LiAgPb2Te2F2 (P-4m2, #115) by DFT (PBEsol) -> energy of mixing ΔE_mix (reference states: AgPbTeF and LiPbTeF, both in space group P4/nmm) -7.558 meV atom⁻¹